Calculated properties

Cs2Sn2Br4ClI (space group Amm2, No. 38) was studied in r2SCAN, where its hole effective mass mh* harmonically averaged over directions equals 0.127 m_e. Ga2TaSbO8 (space group Cmmm, No. 65) was studied in PBEsol, where its hole effective mass mh* harmonically averaged over directions equals 1.585 m_e, its Voigt–Reuss–Hill shear modulus equals 100.4 GPa, its modulus of elasticity (Hill average) equals 258.8 GPa, its Poisson's ratio (Hill) equals 0.288 and its polycrystalline longitudinal sound velocity equals 6.825 km s⁻¹. Within LDA, SrGeP2 (space group I-42d) is found to have a hole effective mass mh* harmonically averaged over directions of 0.303 m_e. CdSn2I4Br2 (space group C2/m, No. 12) was studied in HSE06, where its hole effective mass mh* harmonically averaged over directions equals 0.830 m_e.